Calculated properties

In₅AlAs₂Sb₄ (P3m1), +1% biaxial strain in the (0001) plane / DFT-r2SCAN / strain-induced change in total energy: 1.975 meV/atom / direction-averaged in-plane stress σip (positive for tension): 0.974 GPa
Al₅Sb₃As₂ (Cm) / optB86b-vdW / theoretical smallest direct gap: 1.264 eV